Simulation summary

## oxygen interstitial close to the amorphous HfO₂/amorphous Al₂O₃ interface, distance to interface 1 = 4.9 Å, in a-Al₂O₃, local coordination 2 Al + 1 O at q = 0, 3 Al at q = -2
DFT-r2SCAN results
remark: one site in one model; a metastable level in HSE06; the defect moves or rebonds away from this site; not converged with the cell's size; its depth differs with its charge; the same calculation in HSE06 missed its lab check
transition level above valence band of amorphous HfO2 (0/-1): 1.42 eV
transition level above valence band of amorphous HfO2 (-1/-2): 1.17 eV

## complex of one oxygen vacancy and 2 hydrogen atoms near the a-HfO₂/a-SiO₂ interface, at a depth of 5.5 Å in amorphous HfO₂ from interface 1
DFT-HSE06 results
remark: one site in one model; a metastable level; the passivant doesn't stay bonded at the defect; this method missed its lab check
transition level above valence band of amorphous HfO2 (+4/+3): 3.98 eV
transition level above valence band of amorphous HfO2 (+3/+2): 1.88 eV

## oxygen interstitial close to the amorphous HfO₂/amorphous In₃GaZn₂O₈ interface, distance to interface 1 = 5.1 Å, in a-HfO₂, local coordination 3 Hf + 1 O at q = +2, 3 Hf at q = -2
DFT-HSE06 results
remark: one site in one model; one charge is only metastable; the glass itself may hold the carrier; the defect moves or rebonds away from this site; a charge may be bound only by the small cell; this method missed its lab check
transition level above valence band of amorphous HfO2 (+1/0): 0.08 eV
transition level below conduction band of amorphous HfO2 (+1/0): 5.48 eV

## near-interface H_i at the GaN(0001)/HfO₂ interface, N-face (0001̄) GaN/HfO₂ interface 2, 2.4 Å on the GaN side, bonded to 1 N in charge state +1, to 3 Ga in charge state -1
DFT-HSE06 results
remark: one site in one model; one charge is only metastable; its depth differs with its charge; this method missed its lab check
transition level above valence band of amorphous HfO2 (+1/-1): 4.17 eV
transition level below conduction band of amorphous HfO2 (+1/-1): 1.39 eV